First-principles data

Task: estimate the r2SCAN meta-GGA result for B2NP in P3m1, No. 156.
Answer: hole mass (harmonic mean over directions) 0.313 m_e

Q: What does DFT-LDA give for MgHgZn4S6 in R3m, No. 160?
A: The hole mass (harmonic mean over directions) is 0.487 m_e.